Calculated properties

Task: estimate the HSE06+rVV10 on r2SCAN+rVV10 geometries result for one Rh atom on free-standing monolayer 1H-MoSe2 with a vacancy of one Mo and all its six Se neighbours (where it lands, in a periodic sheet of 74 atoms).
Answer: absolute HOMO level on the vacuum scale, atom side -5.52 eV and lowest unoccupied molecular orbital (LUMO) energy with respect to the vacuum on the atom's side of the sheet -4.76 eV

Task: estimate the HSE06+rVV10 on r2SCAN+rVV10 geometries result for one Ni atom on suspended single-layer 1H-WSe$_{2}$ with a vacancy cluster of one W plus its six nearest-neighbour Se atoms (where it lands, in a periodic sheet of 74 atoms).
Answer: absolute HOMO level on the vacuum scale, atom side -5.55 eV and lowest unoccupied molecular orbital (LUMO) energy with respect to the vacuum on the atom's side of the sheet -4.90 eV

Q: What does HSE06+rVV10 on r2SCAN+rVV10 geometries give for one Zn atom on unsupported 1H-MoS$_{2}$ monolayer with three S columns removed around a single ring (where it lands, in a periodic sheet of 75 atoms)?
A: The absolute HOMO level on the vacuum scale, atom side is -5.81 eV and the lowest unoccupied molecular orbital (LUMO) energy with respect to the vacuum on the atom's side of the sheet is -4.66 eV.

Q: What does HSE06+rVV10 on r2SCAN+rVV10 geometries give for single Mo atom on freestanding 1T-HfS$_{2}$ monolayer with two S vacancies at nearest sites on opposite faces (where it lands, in a periodic sheet of 46 atoms)?
A: The absolute HOMO level on the vacuum scale, atom side is -5.35 eV and the lowest unoccupied molecular orbital (LUMO) energy with respect to the vacuum on the atom's side of the sheet is -4.73 eV.

Task: estimate the r2SCAN+rVV10 result for one Fe atom on free-standing pristine hexagonal bilayer SiO2 (where it lands, in a periodic sheet of 84 atoms).
Answer: absolute HOMO level on the vacuum scale, atom side -4.11 eV and lowest unoccupied molecular orbital (LUMO) energy with respect to the vacuum on the atom's side of the sheet -2.80 eV

Task: estimate the r2SCAN+rVV10 result for one Pb atom on a free-standing h-BN sheet, one layer thick, with a 21.8° grain boundary built from 5-7 dislocation cores with B-B bonds (where it lands from above, in a periodic sheet of 96 atoms) (remark: the cell has a second, opposite boundary).
Answer: absolute HOMO level on the vacuum scale, atom side -3.89 eV and lowest unoccupied molecular orbital (LUMO) energy with respect to the vacuum on the atom's side of the sheet -2.71 eV

Q: What does HSE06+rVV10 on r2SCAN+rVV10 geometries give for one niobium atom on an unsupported 1H-MoS$_{2}$ monolayer with two neighbouring columns of sulfur removed (where it lands, in a periodic sheet of 77 atoms)?
A: The absolute HOMO level on the vacuum scale, atom side is -5.65 eV and the lowest unoccupied molecular orbital (LUMO) energy with respect to the vacuum on the atom's side of the sheet is -4.74 eV.

Q: What does HSE06+rVV10 on r2SCAN+rVV10 geometries give for one Rh adatom on free-standing monolayer h-BN carrying a single Stone-Wales defect (where it lands from above, in a periodic sheet of 72 atoms) (remark: the atom heals the defect)?
A: The absolute HOMO level on the vacuum scale, atom side is -5.23 eV and the lowest unoccupied molecular orbital (LUMO) energy with respect to the vacuum on the atom's side of the sheet is -2.48 eV.

Q: What does r2SCAN+rVV10 give for one W atom on free-standing monolayer h-BN with a six-atom hole (one ring) whose 6 rim atoms each carry one H (where it lands, in a periodic sheet of 72 atoms)?
A: The absolute HOMO level on the vacuum scale, atom side is -4.36 eV and the lowest unoccupied molecular orbital (LUMO) energy with respect to the vacuum on the atom's side of the sheet is -2.33 eV.

Task: estimate the r2SCAN+rVV10 result for one In atom on free-standing pristine monolayer 1T-SnS2 (where it lands, in a periodic sheet of 48 atoms) (remark: the spin state depends on the k-mesh).
Answer: absolute HOMO level on the vacuum scale, atom side -4.96 eV and lowest unoccupied molecular orbital (LUMO) energy with respect to the vacuum on the atom's side of the sheet -4.86 eV

Task: estimate the r2SCAN+rVV10 result for single molybdenum adatom on suspended monolayer ZrS$_{2}$ (1T polytype) without defects (where it lands, in a periodic sheet of 48 atoms).
Answer: absolute HOMO level on the vacuum scale, atom side -5.91 eV and lowest unoccupied molecular orbital (LUMO) energy with respect to the vacuum on the atom's side of the sheet -4.75 eV

Q: What does r2SCAN+rVV10 give for Mn single atom on pristine 1H-phase MoTe$_{2}$ monolayer, free-standing (where it lands, in a periodic sheet of 63 atoms)?
A: The absolute HOMO level on the vacuum scale, atom side is -3.95 eV and the lowest unoccupied molecular orbital (LUMO) energy with respect to the vacuum on the atom's side of the sheet is -3.79 eV.

Q: What does HSE06+rVV10 on r2SCAN+rVV10 geometries give for 1H-MoSe$_{2}$ monolayer, free-standing, with one top-side Se point vacancy and one Co atom (where it lands from above, in a periodic sheet of 80 atoms)?
A: The absolute HOMO level on the vacuum scale, atom side is -5.64 eV and the lowest unoccupied molecular orbital (LUMO) energy with respect to the vacuum on the atom's side of the sheet is -4.12 eV.

Q: What does HSE06+rVV10 on r2SCAN+rVV10 geometries give for lone bismuth atom on a free-standing one-layer 1T-ZrS$_{2}$ membrane with one missing S atom in the top face (where it lands from above, in a periodic sheet of 47 atoms)?
A: The absolute HOMO level on the vacuum scale, atom side is -5.71 eV and the lowest unoccupied molecular orbital (LUMO) energy with respect to the vacuum on the atom's side of the sheet is -5.06 eV.

Q: What does HSE06+rVV10 on r2SCAN+rVV10 geometries give for single lead adatom on suspended monolayer SnS$_{2}$ (1T polytype) without defects (where it lands, in a periodic sheet of 48 atoms) (remark: the spin state depends on the k-mesh)?
A: The absolute HOMO level on the vacuum scale, atom side is -4.97 eV and the lowest unoccupied molecular orbital (LUMO) energy with respect to the vacuum on the atom's side of the sheet is -4.28 eV.

Task: estimate the r2SCAN+rVV10 result for one Pb atom on suspended single-layer 1H-MoS$_{2}$ with a vacancy cluster of one Mo plus its six nearest-neighbour S atoms (where it lands, in a periodic sheet of 74 atoms).
Answer: absolute HOMO level on the vacuum scale, atom side -5.90 eV and lowest unoccupied molecular orbital (LUMO) energy with respect to the vacuum on the atom's side of the sheet -5.33 eV